Q: What does PET-MAD-S 1.6 (machine-learned potential) give for Cd5SSe4 (I-4m2)?
A: The energy of formation is -0.77 eV/atom.

Q: What does r²SCAN give for Sn2PtCdO6 (Cmmm) (at 6 GPa)?
A: The volume is 12.2 Å³/atom.

Q: What does PET-OMat-S (machine-learned potential) give for Al2MnV (F-43m) (-3% uniaxial strain along [110])?
A: The lowest optical phonon at the zone centre (negative if imaginary) is 187.4 cm⁻¹.

Task: estimate the DFT-LDA result for LaRhNiP2 (I-4m2).
Answer: energy of formation -1.08 eV/atom

Q: What does PET-OMat-S (machine-learned potential) give for Mo4WTa (Cmmm) (-1% biaxial strain in the (010) plane)?
A: The energy relative to the unstrained cell is 4.731 meV/atom and the mean in-plane stress, positive in tension is -4.790 GPa.

Q: What does r²SCAN give for ZnAgAuHf (F-43m)?
A: The volume is 17.3 Å³/atom.

Task: estimate the PET-OMat-S (machine-learned potential) result for IrRu2Si3 (P4/mmm).
Answer: bulk modulus 242 GPa

Q: What does GGA-PBEsol give for PbCaBa2Te4 (P2/m)?
A: The lowest optical phonon at the zone centre (negative if imaginary) is 37.91 cm⁻¹, the mean electronic relative permittivity is 8.249 and the long-wavelength refractive index (mean over directions) is 2.872.

Task: estimate the LDA+SOC result for YLiSe2 (P4/mmm) (on the lattice of LiYS2).
Answer: density of states within about 0.2 eV of the Fermi level 0.117 states/eV per atom

Task: estimate the GGA-PBEsol result for Zn3CdMg2Te6 (P3m1).
Answer: lowest optical phonon at the zone centre (negative if imaginary) 18.68 cm⁻¹

Task: estimate the GGA-PBEsol result for In2TeN (P4/mmm).
Answer: transverse speed of sound in a polycrystal 2.255 km/s and elastic Debye temperature 267.3 K

Task: estimate the GGA-PBEsol result for SnInZnMg (P3m1).
Answer: volume 23.7 Å³/atom

Q: What does BLYP give for AuGeAs2 (C2/m)?
A: The density of states within about 0.2 eV of the Fermi level is 0.399 states/eV per atom and the mean Fermi velocity is 7.888 10⁵ m/s.

Q: What does DFT-LDA give for ordered Cs0.5K0.5Ga0.5In0.5Cl3 (R3)?
A: The mean electron mass is 0.40 m_e.

Q: What does r²SCAN give for ordered CaS0.75Se0.25 (P4/mmm) (at 0.5 GPa)?
A: The static permittivity is 10.9.

Q: What does BEEF-vdW give for Mg2Pd2Ga (Immm) (remark: without LO-TO splitting)?
A: The top optical phonon is 288 cm-1.

Q: What does HSE give for Fe2NiB2 (P2/m)?
A: The net moment is 1.24 μB/atom.

Q: What does PET-OMAD-S (machine-learned potential) give for ordered ZnSe0.25Te0.75 (Amm2)?
A: The energy of formation is -0.45 eV/atom.

Q: What does HSE give for Be3ZnSe4 (P-43m) (at 10 GPa)?
A: The lattice constant a is 5.105 Å, the density is 5.097 g/cm³, the mean distance to the nearest neighbour is 2.193 Å, the shortest distance from Se to its first shell of neighbours is 2.173 Å, the longest distance from Se to its first shell of neighbours is 2.330 Å and the change in volume is -10.13 %.

Task: estimate the WC result for MgCdZnSe3 (P1) (remark: doubtful: it includes the strain energy of another functional's geometry).
Answer: energy of formation -0.80 eV/atom

Q: What does GGA-PBEsol give for ZrPbP2O8 (P-3m1)?
A: The bulk modulus is 79 GPa.

Q: What does r2SCAN+D3(BJ) give for SnHfS2Te2 (P3m1)?
A: The density is 6.276 g/cm³, the mean distance to the nearest neighbour is 2.688 Å, the lattice constant a is 3.845 Å, the lattice constant c is 12.74 Å and the mean distance from the Hf site to its 3 nearest neighbours is 2.543 Å.

Q: What does HSE06+D3(BJ) give for ZrHf2S2Se4 (C2/m) (-3% biaxial strain in the (001) plane)?
A: The volume is 22.0 Å³/atom.

Q: What does PET-OMat-S (machine-learned potential) give for ordered Mg0.5Hg0.5SnAs2 (I-4)?
A: The energy of formation is -0.15 eV/atom.

Q: What does SevenNet-0 (machine-learned potential) give for C49 TiSi2 (-2% biaxial strain in the (100) plane)?
A: The lowest optical phonon at the zone centre (negative if imaginary) is 99.84 cm⁻¹.

Task: estimate the r2SCAN+rVV10 result for AlPSnS (P3m1).
Answer: volume 24.4 Å³/atom

Q: What does optB88-vdW give for ordered BeZnTe0.5Se1.5 (Pm) (+2% biaxial strain in the (100) plane)?
A: The volume is 22.3 Å³/atom.

Q: What does rVV10 give for In3Ga3S3Te2Se (P31m)?
A: The volume is 28.5 Å³/atom.

Q: What does OFR2 give for Al3RhIr2 (Cmmm)?
A: The energy of formation is -1.00 eV/atom.

Q: What does optB88-vdW give for ordered TiTaSe0.75S0.25 (I4mm) (remark: doubtful: it includes the strain energy of another functional's geometry)?
A: The energy of formation is -0.82 eV/atom.

Task: estimate the rVV10 result for Au3SF2 (Immm) (+2.4% uniaxial strain along [100], other dimensions held).
Answer: lowest optical phonon at the zone centre (negative if imaginary) -116.0 cm⁻¹

Q: What does AM05 give for Ag3Ni2 (R-3m) (on the lattice of Pt2Ag3)?
A: The density of states within about 0.2 eV of the Fermi level is 1.056 states/eV per atom, the spin polarisation near the Fermi level is -50.62 % and the largest spin moment on one atom is 0.333 μB.